Calculated properties

At the GGA-PBE level, BiCdSe$_{2}$Br (space group Pnma, #62) shows a density of 6.47 g/cm³, an energy above competing phases of 38 meV/atom and a cohesive energy of 2.54 eV/atom.
At the r²SCAN level, Sm$_{2}$Pt$_{2}$Hg (space group P4/mbm, #127) (element: H) shows a mean binding energy of the H that fills it of 0.12 eV.